Task: estimate the DFT-PBE result for Ti2SrBaO6 in #225.
Answer: average electron effective mass 0.55 m_0

Task: estimate the optB88-vdW result for the (110) surface of zinc-blende SiGe in F-43m (7.9 Å film, hydrogen-capped).
Answer: conduction band minimum below the vacuum level 3.3 eV